Task: estimate the PBEsol result for Ru at the Co site of the Σ9 (221) symmetric tilt grain boundary about [11̄0] in fluorite CoSi₂ (areal solute density 0.79 atoms/nm²) (remark: not checked against measurements).
Answer: segregation energy at the most favourable site relative to the corresponding bulk CoSi₂ site, negative if bound -0.78 eV